DFT results

At the PBEsol on HSE06 geometries level, the fluorine–aluminum complex (FO–AlHf) in monoclinic HfO₂ (charge +1, spin 1/2, on the O site with 3 Hf at a mean 2.08 Å, about C1 symmetry, nucleus: F with 2 Hf at 2.21 Å and 1 Al at 2.35 Å, part of the defect, 2.63 Å from the atom with the most spin) (remark: a lower, rearranged state exists; in a test radical the isotropic part was over 25% off the all-electron value) shows an isotropic ¹⁹F hyperfine coupling a of 0.96 MHz and an axial ¹⁹F hyperfine coupling b (A∥ = a + 2b) of 8.77 MHz.
At the PBEsol on HSE06 geometries level, the fluorine–boron complex (Fᵢ–B_Si) in α-quartz SiO₂ (charge -1, spin 1/2, about C1 symmetry, nucleus: F with 1 Si at 1.64 Å, part of the defect, 2.36 Å from the atom with the most spin) (remark: in a test radical the isotropic part was over 25% off the all-electron value) shows an isotropic ¹⁹F hyperfine coupling a of 1.49 MHz and an axial ¹⁹F hyperfine coupling b (A∥ = a + 2b) of 14.5 MHz.